First-principles data

one-shot HSE06 on r²SCAN+rVV10 orbitals and geometries predicts that a freestanding ZrO2 membrane with (112) faces and 8 cation layers, derived from the tetragonal P42/nmc polymorph (1 adsorbed NH3 per face per 37 Å² surface unit cell, indices based on a 3.6 × 3.6 × 5.2 Å unit cell) (remark: not checked against measurements; it may have no barrier to the lower form; sensitive to the arrangement of H; only metastable; the k-mesh can miss a band edge) has an EA (bulk band edge, higher-vacuum-level surface) of 2.33 eV and an electron affinity χ of the lower-E_vac face, referenced to the bulk conduction band minimum of 2.19 eV.
r²SCAN+rVV10 gives a slab model of the monoclinic HfO2 (-101) surface (P21/c, free-standing, 8 cation layers) (3 O removed per 35 Å² of each surface, with 2 F added in place of each) (remark: not checked against measurements; the k-mesh can miss a band edge) a depth of the bulk conduction band minimum below the mean vacuum level of the two faces of 3.88 eV.
one-shot HSE06 on r²SCAN+rVV10 orbitals and geometries predicts that a slab model of the orthorhombic Pca21 Hf0.5Zr0.5O2 (111) surface (free-standing, 5 cation layers) (polar axis along c, alternating Hf and Zr planes, 3 H2O adsorbed per 45 Å² surface cell on each side) (remark: not checked against measurements; sensitive to the arrangement of H; the k-mesh can miss a band edge) has an electron affinity from the bulk CBM at the positive polar surface of 0.64 eV and a bulk-referenced electron affinity (negative polarization face) of 2.44 eV.